Calculated properties

Compound & Space group & System & Method & Energy relative to the unstrained structure [meV per atom] & Average of the two in-plane principal stresses (tension taken as positive) [GPa] \\
\hline
ordered Sn0.25Ge0.75 & P-3m1 & under biaxial strain of +4.5% in the (0001) plane, other dimensions fixed & PBE & 38.81 & 4.615 \\